DFT results

r2SCAN with half a core hole gives an O atom (neighbours Ga at 1.82 Å (which has 4 O), Ga at 1.86 Å (4 O), Zn at 1.98 Å (4 O)) in non-crystalline In–Ga–Zn oxide with [In]:[Ga]:[Zn] = 1:1:2 (pristine, quenched model 8, 1 eV broadening, energies calibrated against the measured ZnO peak) (remark: such values missed their lab check; a learned potential made the glass) an O K-edge onset energy (σ = 0.25 Mb) of 532.91 eV, a spectral centroid Ec of the oxygen K-edge absorption in the range 528 to 548 eV of 539.02 eV and an oxygen K-shell absorption peak energy Ep (only peak) of 536.1 eV.